Calculated properties

| Crystal | Space group | Functional | CIE L* | CIE a* | CIELAB b* | C* |
|---|---|---|---|---|---|---|
| NiRh5Al4 | P4/mmm | r²SCAN | 79 | 1 | 2 | 2 |
| TcAuAl2 | P4/mmm | r²SCAN | 73 | 3 | 15 | 16 |
| K3Pd3P2 | R-3m | r²SCAN | 62 | 0.00 | 26 | 26 |
| La3Cu2Si4 | C2/m | r²SCAN | 72 | 1 | 2 | 2 |
| Ca5Ag2Sn5 | C2/m | r²SCAN | 75 | -1 | -4 | 4 |
| MnCo3 | Pmmn | r²SCAN | 82 | -1 | 2 | 2 |
| Ca2AlSi | P2_1/m | r²SCAN | 72 | 3 | 3 | 4 |
| Y2Cu2Ga3 | Cmcm | r²SCAN | 75 | -2 | 1 | 2 |